Within RPBE, PH3 adsorbed on a bare CoSi2(111) slab with a Si-Co-Si surface trilayer (molecular adsorbate, areal density 0.91 nm⁻²) is found to have a shortest bond length between an P atom of the adsorbate and an Co atom of the surface of 2.19 Å. PO on Al/Co-terminated CoAl(110) was studied in rev-vdW-DF2, where its closest P(ads)–Co(surf) contact equals 2.10 Å, its closest P(ads)–Al(surf) contact equals 2.65 Å and its length of the O–P bond in the adsorbed state equals 1.49 Å.